DFT results

Cl_O in a-InGaZnO4 (cooling rate 3 K/ps) (at an O site originally bonded to Ga at 1.87 Å, Zn at 2.06 Å, In at 2.12 Å) was studied in HISS (remark: a learned potential made the glass; not checked against measurements; one site in one model), where its Fermi level, counted upwards from the conduction band minimum, at which the ion takes two electrons and parts into a neutral O vacancy and a distant ion (charge +1) equals 0.43 eV.